bare θ-TaN(0001), ending in Ta, F atom (in F4Mo; bonded to Mo; one of 2 alike) of reacted MoF6 (split into F4Mo (on Ta) and 2 × F (on Ta)), coverage 1.12 per nm² by r2SCAN ΔSCF on r2SCAN+rVV10 geometries (remark: its lab check passed, but had no case like this; the surface is metastable, as it has a lower form; other products may be lower) → F 1s core-level binding energy relative to EF (calibrated against one experimental peak) 683.96 eV
diamond(100)-2×1, clean, symmetric-dimer model, C atom (in CH3; bonded to 3 H, and to C of the surface) of reacted SiMe3(NMe2) (split into C4H12NSi (on C) and CH3 (on C)), coverage 0.99 per nm² by r2SCAN+rVV10 (remark: other products may be lower) → C–H bond length 1.09 Å, distance from C to the surface C atom it is bonded to 1.52 Å, perpendicular height above the outermost heavy atom of the adsorbate-free substrate 1.5 Å